Simulation summary

elementary step CH3CH2OH* → CH3CHOH* + H* on CO-covered Mo(110) with 10.7 preadsorbed CO per nm², 1.12 nm² surface supercell / optB88-vdW//rev-vdW-DF2 (remark: the same calculation in rev-vdW-DF2 missed its lab check on clean surfaces' barriers; includes a transfer of charge that depends on the cell, and is probably overstated) / reverse activation barrier from the separately adsorbed products: 1.25 eV
surface reaction WOF4_ad → WOF3_ad + F_ad on Si-terminated WSi2(112) (tetragonal phase) in the presence of 12.1 coadsorbed O per nm², 1.24 nm² surface supercell / RPBE//rev-vdW-DF2 (remark: the surface itself rearranges; the layer rearranges into a higher form than its reference, and a lower one may exist; the barrier may be too high, as the path starts above the reactants' lowest state; may include a further rebuilding of the surface; DFT didn't follow the whole path; an earlier saddle may be higher) / reverse activation barrier from the separately adsorbed products: 1.19 eV
dissociation of adsorbed SiH2I2 into adsorbed SiH2I and I on the F-covered, Si-terminated NbSi2(10-12) surface (16.3 F nm⁻²), 1.53 nm² surface supercell / r2SCAN+rVV10//rev-vdW-DF2 (remark: the same calculation in rev-vdW-DF2 missed its lab check on clean surfaces' barriers; the surface itself rearranges; the layer rearranges into a higher form than its reference, and a lower one may exist; an adsorbed state may be short-lived; the layer has a lower arrangement that the search missed; may include a further rebuilding of the surface; only an estimate, as no saddle converged) / reverse activation barrier from the separately adsorbed products: 1.32 eV
reaction SiH3CH3* → CH3* + SiH3* on Si-terminated PtSi(011) (axes b < a < c) precovered with 5.1 F per nm², 1.58 nm² surface supercell / optB88-vdW//rev-vdW-DF2 (remark: the same calculation in rev-vdW-DF2 missed its lab check on clean surfaces' barriers; the surface itself rearranges; the layer rearranges into a higher form than its reference, and a lower one may exist) / reverse activation barrier from the separately adsorbed products: 2.11 eV